Computed values

H3PO4 attack on a Si(OH)2F-OSiH3 cluster representing SiO2 with Si–O bond rupture in aqueous medium, 2 added explicit waters, c(etchant) = 1 mol/L, along the associative path; ωB97M-V/SMD//B3LYP-D4 (remark: this method missed its lab check); activation free energy at 25 °C (largest rise from the reactants or any earlier minimum) 55.4 kJ mol⁻¹; decadic logarithm of the Eyring–Polanyi rate per bond in s⁻¹ at 25 °C with etchant at 1 mol dm⁻³ 3.1; log_10 of the per-bond second-order Eyring rate constant (M⁻¹ s⁻¹) at 25 °C in the dilute limit 3.1
In-Ga-Zn oxide (amorphous, 1:2:1 metal atomic ratio), O atom (of a hydroxyl; neighbours Ga at 1.88 Å (which has 4 O), Ga at 2.04 Å (3 O); H at 0.972 Å; 0.97 Å from the defect) at interstitial H (charge -1; as a hydroxyl; nearest metals Ga at 2.4 Å, Ga at 2.5 Å, In at 3.1 Å, Ga at 3.3 Å and Ga at 3.3 Å); r2SCAN meta-GGA (remark: not checked against measurements; a learned potential made the glass; metals trap two of the electrons, and in HSE06 such forms are almost never as stable as charge +1; includes a lasting rearrangement of the glass; without the cell's charged background, about 0.2 eV higher per unit of positive charge; with the core hole its sign may differ); O 1s BE shift (initial state only) vs. mean O BE of the defect-free film 1.18 eV; ΔE_B(O 1s, initial state) with respect to the same site in the defect-free cell 1.09 eV
MgZnSe2 in P-4m2, S on Se's site, an ordered alloy, with the pure elements as reservoirs; HSE06 hybrid DFT (remark: not checked against measurements); ΔH_f (E_F = E_VBM + E_g/2) -0.25 eV; equilibrium charge state for a mid-gap Fermi level 0.00 e; formation energy at the VBM for charge state 0 -0.25 eV
wurtzite GaN, Li-Mg pair (Li_Ga–Mg_Ga), total magnetic moment 2 μB for q = -1 and 1 μB for q = -2; HISS (remark: the pair isn't bound at some charges; from an extrapolated curve; such barriers missed their lab check, and real ones can be far lower); electron capture barrier E_b (classical, CCD, initial charge state q = -1) 0.85 eV; classical barrier for hole capture at charge state -2 (configuration-coordinate diagram) 0.16 eV
amorphous In-Zn mixed oxide with a molar In-to-Zn ratio of 2:1, O atom (bonded to 1 In and 3 Zn; to 2 In and 2 Zn without the defect; 2.72 Å from the defect) at an O vacancy holding two H (charge +2; as one H on metal and a hydroxyl; the missing O was bonded to 1 In and 2 Zn; nearest metals Zn at 1.7 Å, In at 2.1 Å, Zn at 2.5 Å, In at 3.4 Å and In at 3.5 Å); r2SCAN meta-GGA (remark: not checked against measurements; a learned potential made the glass; without the cell's charged background, about 0.2 eV higher per unit of positive charge; with the core hole its sign may differ); O 1s BE shift (initial state only) vs. mean O BE of the defect-free film 0.57 eV; ΔE_B(O 1s, initial state) with respect to the same site in the defect-free cell 0.61 eV
single Bi atom adsorbed at a close-packed step of Au(100); RPBE (remark: the same calculation in r2SCAN+rVV10 missed its lab check on barriers); upper-terrace diffusion barrier (hopping) 0.740 eV; barrier to adatom hopping along the ascending step edge, on the lower terrace side 0.335 eV; step-edge crossing barrier for a downward hop, referenced to the adatom at the upper edge 0.960 eV; additional step-edge barrier for hopping down, taken as descent saddle energy minus terrace saddle energy 0.143 eV; step-down diffusion barrier via atomic exchange, relative to the upper-edge site 0.684 eV; ESB for descent by exchange (descent transition state relative to terrace transition state) -0.133 eV
anatase TiO2(101), fluorinated, with 5.2 terminal F and 5.2 bridging F nm⁻², etch step *TiF + HF(g) → *TiF-F + H (on 1 O), where F is shared with Ti (HF splitting its H-F bond), at a site with one Ti that starts bonded to O at 1.86, O at 1.93, O at 1.93, O at 1.96, O at 2.00 and F at 1.98 Å, 1.16 nm² cell; r2SCAN+rVV10 (remark: charges from the smooth valence density); Bader charge Q_B (reacting Ti, TS) 2.36 e; Bader charge Q_B (reacting O, TS) -1.24 e; Bader charge Q_B (reacting F, TS) -0.69 e; Bader charge Q_B (reacting H, TS) 0.67 e
gas-phase protolysis NbCp(CO)4 + N2H4 → Nb(NH2NH)(CO)4 + CpH; transition-state theory with Eckart tunneling on PBE0-D3(BJ)//ωB97X-D3(BJ) (remark: the same calculation in ωB97M-V missed its lab check on rates); log10 k at 100 °C (high-pressure limit, k in cm³ molecule⁻¹ s⁻¹) -32.0; log10 k at 200 °C (high-pressure limit, k in cm³ molecule⁻¹ s⁻¹) -28.4; log10 k at 300 °C (high-pressure limit, k in cm³ molecule⁻¹ s⁻¹) -26.1; log10 k at 400 °C (high-pressure limit, k in cm³ molecule⁻¹ s⁻¹) -24.4
trigonal Pd2Al3 in P-3m1, #164, interstitial N (N_i), with one palladium atom dislodged from its original site; RPBE + defect scattering theory (remark: not checked against measurements; less reliable, as a host atom has left its site); orientationally averaged specific residual resistivity (dilute limit) 32.3 μΩ cm per at.%
P-4m2 InAlP2 with 3.4×10²⁰ Be atoms/cm³ occupying 3.12% of the Al positions, non-SOC calculation, ordered alloy host at its undoped r2SCAN lattice constants, periodic neutral impurity array; TASK on r2SCAN geometries (remark: not checked against measurements); rigid-band E_V − E_F of the undoped host at the same hole density 0.155 eV; D(E_F) for rigid bands of the pure host at matched hole density 4.1e+21 per eV per cm³
amorphous In-Ga-Zn oxide (In:Ga:Zn = 5:1:6), Zn atom (bonded to 4 O; 3.17 Å from the defect) at an O vacancy (charge +2; the missing O was bonded to 2 In and 2 Zn; nearest metals Zn at 2.1 Å, In at 2.2 Å, In at 2.3 Å, Zn at 2.4 Å and Zn at 3.2 Å); LAK on r2SCAN geometries (remark: such values missed their lab check; a learned potential made the glass; the sign means little, as η is near 1); C_Q(⁶⁷Zn) -27.5 MHz
orthorhombic Si2N2O in Cmc21, #36, B-N pair (B_Si–N_O), charge +1, spin 1/2, about C1 symmetry, nucleus: Si with 1 O at 1.60 Å and 3 N at 1.69 to 1.83 Å, 2.74 Å from the atom with the most spin; PBEsol on HSE06 geometries (remark: the isotropic part lacks core polarization); isotropic HFCC of ²⁹Si -29.9 MHz; ²⁹Si dipolar hyperfine coupling T (A∥ = a_iso + 2T) -3.58 MHz
gas-phase ion-pair formation e⁻ + CoEt(CO)4 → Co(CO)4⁻ + C2H5⁺ + e⁻; ωB97M-V//ωB97X-D3(BJ) (remark: not checked against measurements; the double hybrid and the other functionals disagree); reaction threshold energy from thermochemistry at 0 K 7.18 eV
amorphous SiO2 with a monoclinic HfO2(001) overlayer, O atom (bonded to 2 Hf at 1.92 to 1.97 Å with an angle of 109°; 3.2 Å from the defect's centre; 0.3 Å into the monoclinic HfO2 from the interface) at an O vacancy (charge -2; 3.5 Å into the monoclinic HfO2 from the interface) in a stack; r2SCAN ΔSCF on HSE06 geometries (remark: atoms' shifts narrowly missed their lab check; one small model of the interface); O 1s binding energy shift with respect to the same atom without the defect -1.32 eV
cubic Ni in Fm-3m, #225, freestanding 1.2 nm (111) film, 6-layer slab; DFT (PBEsol); largest atomic moment, m_max 0.66 Bohr magnetons; minimum local magnetic moment (negative if antiparallel to the largest) 0.62 Bohr magnetons; signed sum of atomic magnetic moments in the 6-atom cell 3.86 Bohr magnetons
zinc and germanium co-doped zinc blende GaN, 25 at.% Zn and 25 at.% Ge on the cation sublattice, cell and ions relaxed to zero stress, single Ga24Zn12Ge12N48 SQS cell; HSE06 on r2SCAN+rVV10 geometries (remark: not checked against measurements); total energy difference with respect to the wurtzite phase 6.5 meV per formula unit